Computed values

IrSn₂ intermetallic [Fm3̄m, #225], (311) surface, 3.8 Å slab / r²SCAN+SOC / electron work function 4.32 eV
Sn₄Si₄C₃Ge₅ [P1, #1], As substituting for Ge (site 1 of 5), site fraction 1/10 / MACE-MPA-0 (machine-learned potential) / substitutional energy -0.35 eV
BeZn₆S₄Te₃ [Cm, #8], neutral Zn vacancy (site 2 of 6), 28-site supercell, all Δμ = 0 relative to the elemental phases / DFT-r2SCAN / formation energy 2.64 eV
molybdenum rhenium selenide Mo₂ReSe₆ [Cm, #8], two-dimensional crystal, 1-layer-thick film / r²SCAN+D3(BJ) / N(E) within ~0.2 eV of EF 0.439 states/eV per atom
ordered CoGe₀.₂Si₀.₈ (101) [P4/m, #83], 9.7 Å slab / DFT-PBEsol / surface energy σ 1.67 J m-2
Ti2V2GeSi [P4mm], Mo substituting for V, 1 in 8 / MS1 (remark: doubtful: it includes the strain energy of another functional's geometry) / substitutional energy 0.26 eV
ordered TaPtAl₀.₇₅In₀.₂₅ [P4̄3m, #215] / PET-OMat-S (machine-learned potential) / cell volume per atom 19.1 Å³/atom
ThPt4Ge12 [Im-3], Ag substituting for Pt, 1 in 8 / DFT-HSE06 / substitutional energy 2.35 eV